tetragonal Ti2OsPdSb2 (I-42d, no. 122) by r²SCAN -> enthalpy of formation -0.6 eV per atom
TmCd2 (P6/mmm) by r²SCAN -> enthalpy of formation -0.3 eV per atom
SnV2(PO4)3 (C2) by r2SCAN+U -> enthalpy of formation -2.4 eV per atom
Zr4Rh (I4/m) by r²SCAN -> enthalpy of formation -0.3 eV per atom
triclinic RbGeNbS5 (P-1, no. 2) by r2SCAN+rVV10 -> enthalpy of formation -1.0 eV per atom
monoclinic Sr6BiP2I3 (C2/m, no. 12) by r2SCAN+rVV10 -> enthalpy of formation -1.6 eV per atom
HgAlSe (P-6m2) by r2SCAN+rVV10 -> enthalpy of formation -0.5 eV per atom
tetragonal Ba2NiPtN (P4/mmm, no. 123) by r²SCAN -> enthalpy of formation -0.6 eV per atom